Calculated properties

When the cesium strontium oxide Cs4SrO3 (#61) is calculated with HSE06, the calculated Eg is 2.07 eV.
When Mg2B2N (R-3m) is calculated with r2SCAN, the shear modulus is 84 GPa and the elastic modulus is 205 GPa.
When the (10-13) RaPo surface (#194) is calculated with r2SCAN, the surface energy is 0.42 J/m^2.
When HgGe5Si2SbAs (#156) is calculated with r2SCAN, the shear modulus is 21 GPa and the elastic modulus is 51 GPa.
When TlAsS2 (P-1) is calculated with r2SCAN, the formation energy from the elements is -0.30 eV atom⁻¹.
We ran r2SCAN with the gap of HSE06, with independent particles on BaLa2Se2F4 (I4/mmm) and found that its 193 nm k value of the film is 1.71 and its refractive index n of the film at 193 nm is 2.26.
We ran r2SCAN on the calcium scandium germanide CaScGe (#62) and found that its bulk elastic modulus is 57 GPa.
We ran r2SCAN+rVV10 on the zinc beryllium selenide ZnBe2Se3 (#9) and found that its shear modulus is 46 GPa and its elastic modulus is 114 GPa.
We ran r2SCAN+rVV10 on Be2NOF5 (#143) and found that its formation energy from the elements is -2.50 eV atom⁻¹.
We ran r2SCAN+rVV10 on the (20-1) surface of YC (C2/m) and found that its work function Φ is 3.76 eV.
When the rubidium thallium manganese telluride RbTlMn3Te4 (#55) is calculated with r2SCAN+rVV10, the formation energy from the elements is -0.71 eV atom⁻¹.
When CdSbAs (#33) is calculated with r2SCAN, the formation energy from the elements is -0.11 eV atom⁻¹.